r2SCAN+rVV10 run on non-crystalline TiO2, reaction Ti-O + H2 → Ti-H + H-O of one molecule with one Ti-O bond, at one 1.82 Å bond picked for a low product, with the attacked Ti bonded to 5 O, and the leaving O to 2 Ti at an angle of 146° to the bond, at the transition state (remark: a learned potential made the glass; other bonds change too; reducing the cations instead may be far more favourable; the attacked bond doesn't fully break) finished: Bader atomic charge Q of the attacked titanium centre = 2.25 e, net Bader charge on the departing O = -1.13 e, QTAIM charge of the molecule's attacking H atom = -0.40 e, Bader charge of the transferred hydrogen = 0.40 e